| formula | symmetry | case | theory | mean density of states in a window of roughly ±0.2 eV centred on EF [states/eV per atom] | elastic modulus C11 [GPa] | elastic modulus C12 [GPa] | elastic modulus C13 [GPa] | elastic modulus C33 [GPa] | elastic modulus C44 [GPa] |
|---|---|---|---|---|---|---|---|---|---|
| CaRuAs | P4/nmm | on the lattice of BaRuAs | r2SCAN+D3(BJ) | 0.598 | 99.54 | 14.55 | -11.00 | -9.84 | 1.34 |